Formula & Case & Method & Remark & d$_{min}$(Ge–Si) [angstrom] & Maximum bond distance r$_{max}$(Ge–Si) [angstrom] & Length of the Ge-C bond to the adsorbed species [angstrom] \\
\hline
Cl:Si$_{0.5}$Ge$_{0.5}$(100)-(2×1) with both atoms of every dimer singly Cl-terminated & surface Ge atom (bonded to 3 Si, and to C of the adsorbate; 2.0 Å below the adsorbate-free surface's top heavy atom) beside reacted GaMe3 (split into C2H6ClGa (with Cl from the slab, on Cl) and CH3 (on Ge)), coverage 0.82 per nm² & r2SCAN+rVV10 & one random arrangement of the alloy; other products may be lower & 2.40 & 2.45 & 1.96 \\